crystal, case, functional, remark, initial-state In 1s binding-energy shift (relative to its element's mean in the defect-free film) [eV], initial-state In 1s binding-energy shift (relative to the same atom without the defect) [eV]
amorphous In-Ga oxide (In:Ga = 1:5), "In atom (bonded to 5 O; 3.21 Å from the defect) at an O vacancy with one H 2.2 Å away (charge -1; as H on metal; the missing O was bonded to 3 Ga; the metals nearest to the vacant site are Ga at 1.5 Å, Ga at 1.6 Å, Ga at 2.2 Å, In at 3.2 Å and Ga at 3.4 Å)", r²SCAN, "not checked against measurements; a learned potential made the glass; metals trap two of the electrons, and in HSE06 such forms are almost never as stable as charge +1; without the cell's charged background, about 0.2 eV higher per unit of positive charge; with the core hole its sign may differ", 0.20, -0.12
amorphous phase of In-Ga-Zn-O with 2:3:1 cation stoichiometry, "In atom (bonded to 6 O; 3.41 Å from the defect) at interstitial H (charge +1; as a hydroxyl; nearest metals Ga at 2.4 Å, Ga at 2.5 Å, Ga at 2.9 Å, Ga at 2.9 Å and In at 3.4 Å)", r²SCAN, "not checked against measurements; a learned potential made the glass; without the cell's charged background, about 0.2 eV higher per unit of positive charge; with the core hole its sign may differ", 0.22, 0.11
amorphous phase of In-Ga-Zn-O with 5:1:6 cation stoichiometry, "In atom (bonded to 4 O; 3.92 Å from the defect) at an O vacancy with one H 2.7 Å away (charge -1; as H on metal; the missing O was bonded to 1 In, 1 Ga and 1 Zn; the metals nearest to the vacant site are Ga at 1.6 Å, Zn at 1.7 Å, In at 2.3 Å, Zn at 3.2 Å and Zn at 3.7 Å)", r²SCAN, "not checked against measurements; a learned potential made the glass; it may ionize in a larger cell; metals trap two of the electrons, and in HSE06 such forms are almost never as stable as charge +1; without the cell's charged background, about 0.2 eV higher per unit of positive charge; with the core hole its sign may differ", 0.00, -0.04
amorphous In-Ga-Zn oxide (In:Ga:Zn = 3:2:1), "In atom (bonded to 5 O; to 6 O without the defect; 3.41 Å from the defect) at interstitial H (charge -1; as a hydroxyl; nearest metals Ga at 2.4 Å, In at 2.7 Å, Ga at 2.8 Å, Ga at 3.0 Å and Ga at 3.0 Å)", r²SCAN, "not checked against measurements; a learned potential made the glass; metals trap two of the electrons, and in HSE06 such forms are almost never as stable as charge +1; without the cell's charged background, about 0.2 eV higher per unit of positive charge; with the core hole its sign may differ", -0.10, -0.07